Simulation summary

[r2SCAN+rVV10] germanium-antimony-tellurium-selenium glass (23 at.% Ge, 18 at.% Sb, 18 at.% Te and 41 at.% Se) (remark: a learned potential made the glass): density ρ = 5.071 g/cm³, modulus of elasticity in tension = 21.7 GPa, average coordination number = 2.71, mean nearest-neighbour bond distance = 2.587 Å, E_form = -0.118 eV/atom
[r2SCAN+rVV10] indium-antimony-tellurium-selenium glass (20 at.% In, 38 at.% Sb, 27 at.% Te and 15 at.% Se) (remark: a learned potential made the glass): density ρ = 5.959 g/cm³, modulus of elasticity in tension = 29.6 GPa, average coordination number = 3.20, mean nearest-neighbour bond distance = 2.853 Å, E_form = -0.153 eV/atom
[r2SCAN with HSE06's shift] Si32.2Ca4.4O52.6N10.8 glass (remark: a learned potential made the glass): computed optical gap E_opt from Tauc extrapolation = 6.07 eV, n at 633 nm = 1.599
[r2SCAN+rVV10] amorphous Ga73Zn27 oxide (remark: a learned potential made the glass): density ρ = 5.204 g/cm³, modulus of elasticity in tension = 98.9 GPa, avg. CN of cations = 4.44, mean nearest-neighbour bond distance = 1.911 Å, E_form = -1.90 eV/atom
[r2SCAN+rVV10] HZO glass (Zr:Hf = 54:46) (remark: a learned potential made the glass): density ρ = 7.140 g/cm³, modulus of elasticity in tension = 132 GPa, avg. CN of cations = 6.38, mean nearest-neighbour bond distance = 2.118 Å, E_form = -3.67 eV/atom
[r2SCAN+rVV10] amorphous Zn46Ge29Sn25 oxide (remark: a learned potential made the glass): density ρ = 5.584 g/cm³, modulus of elasticity in tension = 101 GPa, avg. CN of cations = 4.78, mean nearest-neighbour bond distance = 1.960 Å, E_form = -1.69 eV/atom
[r²SCAN] (Ge0.59Zr0.22Hf0.19)O2 glass (remark: a learned potential made the glass): zero-frequency dielectric constant = 12.5
[r²SCAN] Al/Mg-doped HfO2 glass (10 cation % Al and 8 cation % Mg) (remark: a learned potential made the glass): zero-frequency dielectric constant = 18.8